layered perovskite RuSr2O4, hydrogen-for-oxygen substitution (H_O) (next to 1 Ru), 1 out of 20; GGA-PBEsol (remark: doubtful: the average over energy may be far from the value at the Fermi level itself, and can even change the other way); D(E) averaged from about 0.4 eV below to about 0.4 eV above EF 0.461 states/eV per atom